First-principles data

| compound | space group | case | theory | remark | result |
|---|---|---|---|---|---|
| ZnInGaO4 | R3m | As on Zn's site, ordered model, charge +1 | HSE | its small supercell probably lowers the symmetry | arsenic–oxygen distance for the 2 closest oxygen neighbors 1.83 Å; radial force constant k$_r$ between As and each of its 2 nearest O neighbours 13.2 eV/Å²; separation between arsenic and its 3rd closest neighbouring oxygen atom 1.86 Å; As–O bond-stretching force constant k (3rd closest O atom) 8.7 eV/Å²; separation between arsenic and its 4th closest neighboring oxygen atom 2.53 Å; As–O stretching force constant for the 4th nearest O atom -1.4 eV/Å² |
| α-Ga$_2$O$_3$ | - | As on the Ga site, electrically neutral | HSE | - | nearest-neighbor As–O distance 1.97 Å; As–O stretching force constant for the nearest O atom 2.9 eV/Å²; distance between As and its 2nd closest neighboring O atom 2.01 Å; radial As–O force constant k$_r$ (2nd closest neighbouring O atom) 1.9 eV/Å²; separation between arsenic and its 3rd closest neighbouring oxygen atom 2.04 Å; As–O bond-stretching force constant k (3rd closest O atom) 1.6 eV/Å² |
| alpha-Al2O3 | R-3c | interstitial As, charge +3 | GGA-PBEsol | - | arsenic–oxygen distance for the 3 closest oxygen neighbors 1.79 Å; radial force constant k$_r$ between As and each of its 3 nearest O neighbours 18.6 eV/Å² |
| monoclinic ZrO2 | P21/c | As on Zr's site, charge -1 | GGA-PBEsol | - | nearest-neighbor As–O distance 1.86 Å; As–O stretching force constant for the nearest O atom 8.4 eV/Å²; distance between As and its 2nd closest neighboring O atom 1.87 Å; radial As–O force constant k$_r$ (2nd closest neighbouring O atom) 7.7 eV/Å²; separation between arsenic and its 3rd closest neighbouring oxygen atom 1.90 Å; As–O bond-stretching force constant k (3rd closest O atom) 7.1 eV/Å² |